First-principles data

According to LDA, a (010)-oriented marcasite-type iron diphosphide surface (8.4 Å thick) (remark: doubtful: it includes the strain energy of another functional's geometry) has a surface energy per unit area of 2.25 J m⁻².

According to MEAM (force field), the (10-10) surface of PdNi [R-3m] (5.4 Å film) has a surface energy per unit area of 1.60 J m⁻².

According to PBE, a (010)-oriented 2-manganese tetraphosphide surface (16.3 Å thick) (remark: doubtful) has a surface energy per unit area of 0.86 J m⁻².

According to LDA, a (010) slab of herzenbergite (tin monosulfide) (4.0 Å thick) has a surface energy per unit area of 0.46 J m⁻².

At the MACE-MPA-0 (machine-learned potential) level, the (101) surface of TiNiSi4 [P4/mmm] (9.5 Å film) shows a surface energy per unit area of 1.29 J m⁻².

According to PBE, a (110)-oriented cubic Y-Ru-Bi compound YRuBi surface [F-43m] (4.7 Å thick) has a surface energy per unit area of 0.80 J m⁻².

At the PBE level, a (010)-oriented orthorhombic copper germanium selenide surface (11.9 Å thick) shows a surface energy per unit area of 0.23 J m⁻².

At the PBE level, a (110) slab of orthorhombic CoNiB (cobalt nickel boride) [Fmmm] (3.6 Å thick) shows a surface energy per unit area of 2.37 J m⁻².

According to PBE, a (10-11) slab of trigonal BaMg2Sb2 (barium magnesium antimonide) [P-3m1] (7.4 Å thick) has a surface energy per unit area of 0.63 J m⁻².

According to PBE, the (11-20) surface of CdZnO2 [P3m1] (3.4 Å film) has a surface energy per unit area of 0.56 J m⁻².

According to WC, a (11-20)-oriented trigonal HgMg3S2Te2 surface [P3m1] (8.6 Å thick) (remark: doubtful: it includes the strain energy of another functional's geometry) has a surface energy per unit area of 0.31 J m⁻².

At the PET-OMat-S+D3(BJ) (machine-learned potential) level, a (11-20) slab of rhombohedral In2Ga2AlP5 (indium gallium aluminum phosphide) [R3m] (8.0 Å thick) shows a surface energy per unit area of 0.88 J m⁻².

According to r2SCAN, a (11-20)-oriented rhombohedral Co-Au-In-Al compound CoAuIn2Al2 surface [R-3m] (8.4 Å thick) has a surface energy per unit area of 1.12 J m⁻².

According to r2SCAN+rVV10, the (001) surface of NiSb2 [Pnnm] (7.8 Å film) (remark: doubtful: it includes the strain energy of another functional's geometry) has a surface energy per unit area of 1.12 J m⁻².

At the PBEsol+D3(BJ) level, the (010) surface of Ag4SeTe [Pc] (8.7 Å film) (remark: doubtful: it includes the strain energy of another functional's geometry) shows a surface energy per unit area of 0.95 J m⁻².

At the PBE level, a (11-20) slab of rhombohedral ZrNbC2 (zirconium niobium carbide) [R-3m] (4.9 Å thick) shows a surface energy per unit area of 3.25 J m⁻².

At the PET-MAD-S 1.6 (machine-learned potential) level, a (10-10) slab of trigonal iridium ditelluride (IrTe2) [P-3m1] (6.8 Å thick) shows a surface energy per unit area of 0.69 J m⁻².

At the LDA level, a (111)-oriented L12 FeNi3 surface [Pm-3m] (10.2 Å thick) (remark: doubtful: it includes the strain energy of another functional's geometry) shows a surface energy per unit area of 2.57 J m⁻².

According to PBE, a (100)-oriented N4O3Si3Y2 melilite surface (7.6 Å thick) has a surface energy per unit area of 2.37 J m⁻².

According to SevenNet-0 (machine-learned potential), the (001) surface of ZrRuP [Pnma] (14.6 Å film) has a surface energy per unit area of 1.62 J m⁻².

At the PBE level, the (010) surface of chalcostibite CuSbS2 [Pnma] (5.7 Å film) shows a surface energy per unit area of 0.27 J m⁻².

According to r2SCAN, a (010)-oriented C54 titanium digermanide surface (8.7 Å thick) (remark: doubtful: it includes the strain energy of another functional's geometry) has a surface energy per unit area of 1.31 J m⁻².

According to PBE, the (100) surface of In5P2As2Sb [I-4m2] (8.6 Å film) (remark: doubtful: it includes the strain energy of another functional's geometry) has a surface energy per unit area of 0.44 J m⁻².

According to PBEsol, a (11-20)-oriented trigonal Hg2SeTe surface [P3m1] (11.2 Å thick) has a surface energy per unit area of 0.13 J m⁻².

According to r2SCAN, a (110) slab of orthorhombic disilicon dinitride oxide (Si2N2O) [Cmc21] (9.4 Å thick) has a surface energy per unit area of 2.05 J m⁻².

Experimentally, SiO2 (phase not stated) has a mean surface energy of 0.287 J/m². At the BKS (force field) level, the (110) surface of stishovite (SiO2) [P42/mnm] (14.8 Å film) shows a surface energy per unit area of 2.94 J m⁻².

At the r2SCAN+rVV10 level, a (001) slab of orthorhombic W2MoSi6 (tungsten molybdenum silicide) [C222] (13.2 Å thick) (remark: doubtful: it includes the strain energy of another functional's geometry) shows a surface energy per unit area of 2.41 J m⁻².

At the PBEsol level, a (110)-oriented D03-ordered triiron aluminide surface (8.0 Å thick) shows a surface energy per unit area of 2.48 J m⁻².

According to optB88-vdW, a (10-10) slab of trigonal Ga3AlIn2N6 (gallium aluminum indium nitride) [P31m] (14.8 Å thick) (remark: doubtful: it includes the strain energy of another functional's geometry) has a surface energy per unit area of 1.68 J m⁻².

At the SevenNet-l3i5 (machine-learned potential) level, a (110)-oriented tetragonal Fe-Co-Pt compound Fe4CoPt5 surface [P4/mmm] (3.8 Å thick) shows a surface energy per unit area of 1.10 J m⁻².

At the r2SCAN level, a (11-20)-oriented rhombohedral As3Ga2In3P2 surface [R3m] (6.2 Å thick) shows a surface energy per unit area of 0.66 J m⁻².

According to PET-OMat-S (machine-learned potential), a (100) slab of orthorhombic PdNiSi2 (palladium nickel silicide) [Pmn21] (5.1 Å thick) has a surface energy per unit area of 1.29 J m⁻².